First-principles data

crystal; symmetry; case; method; remark; result
nitrogen-on-oxygen substitutional defect in amorphous indium-gallium-zinc oxide (In:Ga:Zn molar ratio of 2:1:1); -; O site, pre-defect bonds to In of 2.02/2.06/2.12 Å, EF = EC, vs. ½N₂ and ½O₂; HISS; "a learned potential made the glass; not checked against measurements, and a related check on crystals missed; one site in one model"; "formation energy (charge +1) 5.75 eV; formation energy (charge -1) 4.02 eV"
4H-SiC; P63mc; Na on Si's site, on the 2a site with 4 C neighbours at a mean 1.88 Å; r²SCAN with HSE06 band edges; the host's gap may be too narrow; "transition level above valence band (0/-1) 1.62 eV; transition level below conduction band (0/-1) 1.52 eV; transition level above valence band (-1/-2) 2.05 eV; transition level below conduction band (-1/-2) 1.09 eV"